Simulation summary

DFT (PBEsol) predicts that Hf₃ZrV₄C₆N₂ [Pm] has an E_f of -0.9 eV/atom. DFT (r2SCAN) gives a slab model of the (110) surface of Na₂LiCoH₆ (about 7 Å thick) a CBM depth below vacuum of 2.5 eV. DFT (PBEsol) predicts that the Ga₅P₃Sb₂(100) surface [Imm2] (8.1 Å film) has a calculated band gap of 0.9 eV. HISS gives Zn₇Al [P6̄m2] a near-Fermi-level density of states (DOS, window half-width ≈ 0.4 eV) of 0.171 states/eV per atom. DFT (PBEsol) gives S_{Te} in Pd₃Te₄ [Fd3̄m] (3.12% S) a near-Fermi-level density of states (DOS, window half-width ≈ 0.4 eV) of 0.538 states/eV per atom. hybrid DFT (HSE06) gives the (100) surface of CaY3Zr2N6 [C2/m] (7.1 Å film) a near-Fermi-level density of states (DOS, window half-width ≈ 0.2 eV) of 0.146 states/eV per atom. hybrid DFT (HSE06) gives Ca6Pt5Ag [Cmmm] a calculated band gap of 0.0 eV. hybrid DFT (HSE06) gives the La₂NiGaSi₂(010) surface [Imm2] (4.2 Å film) (remark: doubtful: it includes the strain energy of another functional's geometry) a surface energy γ of 1.4 J/m². HISS gives PtGaSi [P4/nmm] a calculated band gap of 0.0 eV. DFT (PBEsol) predicts that the W₂Mo(101) surface [I4/mmm] (11.9 Å film) has a surface energy γ of 3.9 J/m². hybrid DFT (HSE06) predicts that the (010) surface of RbHS [P21/m] (20.2 Å film) has a surface energy γ of 0.2 J/m². mBEEF predicts that a substitutional vanadium impurity at the silicon site in Co₃Si [P6₃/mmc] (1 in 6) has a substitutional energy of 0.7 eV. rev-vdW-DF2 predicts that the (010) surface of BaAsF [C2/m] (8.9 Å film) has a CBM depth below vacuum of 2.3 eV. BLYP gives neutral Va_{W} (next to 5 Ge and 5 Si) in WGeSi [I4mm] (36-atom cell, from the pure elements) (remark: doubtful: it includes the strain energy of another functional's geometry) a formation enthalpy of 1.3 eV. hybrid DFT (HSE06) predicts that Bi substituting for Te (site 3 of 3) in BaAg2SiSTe3 [P1] (5.56% Bi) has a calculated largest eigenvalue gap in the neighborhood of the Fermi level of 0.536 eV, a total spin magnetic moment of the cell of 1 μB and a maximum local spin moment of 0.311 μB. SOGGA gives the Ca₃Zn₂Si₄(010) surface [C2/m] (8.2 Å film) an E_vac − EF of 3.5 eV.